compound; space group; case; method; cathodic limit vs. Li [V]; Li capacity of the first reduction step [mAh/g]; anodic limit vs. Li [V]; theoretical Li capacity of the first oxidation plateau [mAh/g]
LiTiVO4; P4_3; metal: Li; r2SCAN+U; 1.89; 55; 2.45; 90